Simulation summary

Formula  Space group  Case  Method  Remark  Energy of the lowest plasmon for the best-conducting or the mean polarisation [eV]
calcium indium nitride CaIn<sub>5</sub>N<sub>2</sub>  P-3m1, #164  wavelength: 633, thickness: 10  r2SCAN+rVV10, for the best-conducting or the mean polarisation  -  12.35
HfZrN2  R-3m  -  r2SCAN, for the best-conducting or the mean polarisation  -  3.37
yttrium tantalum boride YTaB<sub>4</sub>  P6/mmm, #191  -  r2SCAN, for the best-conducting or the mean polarisation  -  20.58
Li-Tl-Bi compound LiTl<sub>3</sub>Bi  I4mm, #107  -  r2SCAN+rVV10, for the best-conducting or the mean polarisation  -  10.72
LuYPtAg  F-43m  -  r2SCAN, for the best-conducting or the mean polarisation  -  11.46
Hf2SnN MAX phase  P63/mmc  -  r2SCAN+rVV10, for the best-conducting or the mean polarisation  -  16.67
lutetium palladium telluride Lu<sub>7</sub>Pd<sub>2</sub>Te<sub>2</sub>  Imm2, #44  -  r2SCAN, for the best-conducting or the mean polarisation  -  14.92
Na6Li2Hg  I4/mmm  -  r2SCAN, for the best-conducting or the mean polarisation  -  6.75
titanium iridium boride TiIr<sub>3</sub>B  Pm-3m, #221  -  r2SCAN, for the best-conducting or the mean polarisation  -  11.08
magnesium aluminum silicide MgAlSi  Pnma, #62  -  r2SCAN, for the best-conducting or the mean polarisation  above a zero of ε1 at 1.96 eV that is too damped to count  15.64
palladium gallium antimonide Pd<sub>2</sub>GaSb  P-6m2, #187  wavelength: 633, thickness: 10  r2SCAN, for the best-conducting or the mean polarisation  -  15.87
calcium platinum silicide CaPtSi  Pnma, #62  -  r2SCAN, for the best-conducting or the mean polarisation  above a zero of ε1 at 2.64 eV that is too damped to count  15.55
palladium boride Pd<sub>2</sub>B  Pnnm, #58  -  r2SCAN, for the best-conducting or the mean polarisation  above a zero of ε1 at 1.98 eV that is too damped to count  20.27
calcium indium nitride CaInN  P4/nmm, #129  -  r2SCAN+rVV10, for the best-conducting or the mean polarisation  -  11.26
zirconium copper silicide ZrCuSi  Pnma, #62  -  r2SCAN, for the best-conducting or the mean polarisation  -  17.87
LiRhSn4  I4/mcm  -  r2SCAN, for the best-conducting or the mean polarisation  -  14.49